{"formula": "hydroxylated monoclinic HfO2 (-111) facet with 2.3 terminal OH and 2.3 μ-OH groups per nm²", "case": "I atom (bonded to C, and to Hf of the surface) of intact adsorbed EtI, coverage 0.76 per nm²", "xc": "r2SCAN+rVV10", "I–C bond length [Å]": 2.18, "adsorbate–surface I–Hf bond length [Å]": 3.20, "vertical offset Δz from the highest non-H atom of the pre-adsorption surface [Å]": 1.5}